First-principles data

BaCuPS4 (I-4) by r2SCAN meta-GGA -> conduction-band effective mass 1.56 m_e
La2GaAl2Ge (P-6m2, hexagonal) by DFT (PBEsol) -> formation energy per atom -0.67 eV/atom